Simulation summary

Calculations on a surface Al atom (bonded to 3 N, and to F of the adsorbate; 1.8 Å below the adsorbate-free surface's top heavy atom; one of 2 alike) beside intact adsorbed WF6 on AlN(0001) slab with three F adatoms per four first-layer Al atoms (adsorbed at an areal density of 1.00/nm²) with HSE06 ΔSCF on r²SCAN+rVV10 geometries (remark: its lab check passed, but had no case like this; the slab has an unscreened polarization field; the slab's own field lowers the top's lines by roughly 0.55 eV against the substrate's; a bond of the surface opens) yield an Al 2p3/2 binding energy shift relative to the substrate peak of 0.53 eV.
With PBEsol ΔSCF on r²SCAN+rVV10 geometries, we obtain for a surface Al atom (bonded to 4 O, and to N of the adsorbate; 1.7 Å below the adsorbate-free surface's top heavy atom) beside intact adsorbed ZrCp(NMe2)3 on amorphous Al₂O₃ surface at a coverage of 7.2 OH per nm² (adsorbed at an areal density of 0.45/nm²) (remark: its lab check passed, but had no case like this; one small patch, and a learned potential made the glass; the surface is metastable, as it has a lower form; at best metastable, as a reacted form is lower; a bond of the surface opens) an Al 2p3/2 binding energy shift relative to the substrate peak of 0.27 eV.